Calculations on n-type carriers in Ba<sub>3</sub>Nb<sub>6</sub>Si<sub>4</sub>O<sub>26</sub> (P-62m) with HSE06+SOC yield a Seebeck coefficient at 300 K (doping 1e+18 per cm³) of -630 μV/K, a Seebeck coefficient at 300 K (doping 1e+19 per cm³) of -431 μV/K, a Seebeck coefficient at 300 K (doping 1e+20 per cm³) of -233 μV/K and a Seebeck coefficient at 300 K (doping 1e+21 per cm³) of -32 μV/K.

With r2SCAN+SOC, we obtain for holes in Li2O2 (C2/m) a Seebeck coefficient at 300 K (doping 1e+18 per cm³) of 674 μV/K, a Seebeck coefficient at 300 K (doping 1e+19 per cm³) of 476 μV/K, a Seebeck coefficient at 300 K (doping 1e+20 per cm³) of 281 μV/K and a Seebeck coefficient at 300 K (doping 1e+21 per cm³) of 115 μV/K.